PbSi3C4 in P3m1 by TASK => hole mass (harmonic mean over directions) 0.551 m_e
ZrPtS2Se2, two-dimensional crystal, uniaxially strained by +4.5% along a shortest lattice vector, transverse dimensions unchanged by PBEsol => hole mass (harmonic mean over directions) 0.646 m_e, energy relative to the unstrained cell 17.77 meV/atom, uniaxial stress, positive in tension 3.456 N/m